Calculated properties

PBE+D3(BJ) gives VSnS3Se (space group P3m1) a total magnetic moment per atom of 0.17 μ_B/atom.
SevenNet-0 (machine-learned potential) predicts that BiLaLi$_3$P (space group P3m1, no. 156) has an average volume per atom of 21.3 Å³ per atom.
PBE+D3(BJ) gives ordered InSe$_{0.5}$S$_{0.5}$ (space group P-6m2, no. 187) an elastic stiffness constant C$_{13}$ of 13.81 GPa, an elastic stiffness constant C$_{33}$ of 35.95 GPa and an elastic stiffness constant C$_{44}$ of 10.34 GPa.
HSE06 gives CGeSi$_2$ (space group P-6m2, no. 187) (at 2 GPa) a calculated bandgap energy of 0.00 eV.